Simulation summary

formula & case & functional & strain energy [meV atom⁻¹] & mean biaxial stress (tension positive) [GPa] \\
\hline
vacancy-ordered double perovskite cesium tellurium chloride & biaxially strained by +1% in the (001) plane & DFT-PBEsol & 0.343 & 0.169 \\
wurtzite gallium arsenide & under biaxial strain of +2.4% in the (0001) plane, other dimensions fixed & PET-OMat-S+D3(BJ) (machine-learned potential) & 13.36 & 3.611 \\